Calculated properties

| formula | symmetry | system | method | calculated band-gap energy [eV] | measured |
|---|---|---|---|---|---|
| Nowotny–Juza LiZnAs | - | under an applied pressure of 16 GPa | PBEsol+D3 | 0.82 | LiZnAs (F-43m) at ambient pressure: band gap 1.5 eV (direct) |
| cubic K3Bi | - | - | DFT (PBEsol) | 0.25 | - |
| cubic CdS | F-43m | under an applied pressure of 6 GPa | DFT-LDA | 1.03 | CdS (zincblende, F-43m) at ambient pressure: band gap 2.53 eV |
| ZnO | - | - | rSCAN | 1.26 | band gap 3.37 eV (wurtzite) |
| tetragonal SnSi5 | I-4m2 | - | DFT (PBEsol) | 0.17 | - |
| trigonal Li2ZrN2 | P-3m1 | under biaxial strain of +1.6% in the (0001) plane | HSE06@PBE | 3.11 | - |
| antifluorite Li2Te | Fm-3m | - | PBE0 | 3.84 | - |
| AlAs | - | - | HSE06 hybrid DFT | 2.13 | band gap 2.2 eV (zinc blende, 300 K) |